DFT results

formula, case, functional, remark, result
the gas-phase abstraction Ga(C2H5)3 + Br → Ga(C2H4)(C2H5)2 + HBr, -, PBE0-D3(BJ)//ωB97X-D3(BJ), -, heat of reaction ΔH at 298 K 1.7 kJ mol⁻¹
vitreous Al2SiO5, "reaction Al-O + HBr → Al-Br + H-O of one molecule with one Al-O bond, one scissile bond of 1.92 Å chosen for a low-energy transition state and product, 5 O around the attacked Al, 3 Al around the leaving O at 124° and 127° to the scissile bond", transition-state theory on r²SCAN+rVV10, not checked against measurements; a learned potential made the glass; no tunnelling or back reaction, "log10 of the pre-exponential factor in s⁻¹ at 25 °C, including the zero-point contribution 13.1; log10 of the pre-exponential factor in s⁻¹ at 400 °C, including the zero-point contribution 12.9; log10 of the pre-exponential factor in s⁻¹ at 900 °C, including the zero-point contribution 12.9"
a-InGaZnO4 at a low density of 4.75 g/cm³, "O atom (bonded to 1 In and 2 Ga; 2.80 Å from the defect) at an O vacancy holding two H (charge 0; as two H on metals; the missing O was bonded to 1 In and 3 Zn; nearest metals Zn at 1.8 Å, In at 1.9 Å, Zn at 2.0 Å, Zn at 3.2 Å and Zn at 3.2 Å)", LAK on r²SCAN geometries, such values missed their lab check; a learned potential made the glass; includes a lasting rearrangement of the glass, nuclear quadrupole coupling constant C_Q of ¹⁷O 4.50 MHz
the reaction Hf(CH3O)(MeCp)2(CH3)* → Hf(cyclo[C(CH2)CHCHCHCH])(CH3O)(MeCp)(CH3)* + H* on Si-terminated HfSi(210) (axes b < c < a), -, RPBE//rev-vdW-DF2, "the reactant is unbound in this method, so this means little", energy barrier for the surface reaction from the adsorbed initial state 1.30 eV
adsorbate-free monoclinic ZrO2(001) surface, "ordered monolayer of the sulfonic acid C12H26O3S (R-SO3H → RSO3* + H*, R = dodecyl, H* on a surface anion)", BEEF-vdW on rev-vdW-DF2 geometries, "this kind of calculation missed its lab check; at one density or more, includes a rearrangement of the surface", "molecular surface concentration (2.48 or 3.73, whichever has the lower energy per molecule) 2.48 molecules/nm²"
anatase TiO2 with 1 La for Ti and 1 V for Ti in 16 formula units, "lowest arrangement found, stress-free, space group P1, the ideal anatase cell's axes a ≤ b", DFT (LDA), not checked against measurements, unit cell parameter a 3.739 angstrom; cell parameter along the b axis 3.746 angstrom; length of lattice vector c 9.821 angstrom; formula-unit volume 34.39 Å3; maximum deviation from 90° of the angles between lattice vectors 0.6 deg
bare Cu(111), "reaction Et* + H* → C2H6 (ligand's removal by adsorbed hydrogen; following C2H6 → Et* + H*), 0.88 nm² cell", RPBE//r²SCAN+rVV10, not checked against measurements, "E_rxn to fully separated products -1.57 eV; ΔE_rxn (adsorbed products, before desorption) -1.36 eV; desorption energy of the volatile product -0.20 eV"
the gas-phase ion-pair formation e⁻ + VCp(OH) → V(OH)⁺ + Cp⁻ + e⁻, -, B2GP-PLYP-D3(BJ)//ωB97X-D3(BJ), not checked against measurements, 0 K thermochemical limit for the reaction 9.58 eV